DD-PBE0 on HSE06 geometries gives the Ti(Mg) defect in MgO (charge 0, spin 1, about C2h symmetry) a total net spin on magnesium atoms of 0.06 electrons, a total net spin on oxygen atoms of 0.25 electrons and a total net spin on titanium atoms of 1.69 electrons.